Calculated properties

DFT (r2SCAN) gives N_O with added H near the a-HfO₂/a-InGaZn₄O₇ interface (distance from interface 1 into the amorphous InGaZn₄O₇: 0.5 Å) (remark: one site in one model; the glass itself may hold the carrier; the passivant doesn't stay bonded at the defect; a nearby site is lower; a lower state of another sort isn't counted; includes a wider rearrangement of the stack; its depth differs with its charge; the same calculation in HSE06 missed its lab check) a defect level (+6/+4) above EV of a-InGaZn₄O₇ of 0.37 eV.
hybrid DFT (HSE06) gives interstitial O near the a-Al₂O₃/a-InGaZn₄O₇ interface (d = 6.7 Å from interface 1 into the a-InGaZn₄O₇, bonded to 2 O (charge +2), bonded to 1 Ga, 1 In and 2 Zn (charge -2)) (remark: one site in one model; the glass itself may hold the carrier; this method missed its lab check) a defect level (+2/0) above EV of a-InGaZn₄O₇ of 0.88 eV, a (+2/0) charge transition level below the CBM of amorphous InGaZn₄O₇ of 1.60 eV, a defect level (+2/0) above EV of a-Al₂O₃ of 0.54 eV, a (+2/0) charge transition level below the CBM of amorphous Al₂O₃ of 4.90 eV, a defect level (0/-2) above EV of a-InGaZn₄O₇ of 1.54 eV and a (0/-2) charge transition level below the CBM of amorphous InGaZn₄O₇ of 0.93 eV.